Simulation summary

compound  case  functional  remark  (0/-1) charge transition level above the a-HfO2 VBM [eV]
W replacing Hf near the interface of an amorphous HfO2 layer on amorphous SiO2  d = 0.3 Å from interface 2 into a-HfO2, local coordination 7 × O  TASK  one site in one model; the same calculation in HSE06 missed its lab check  4.16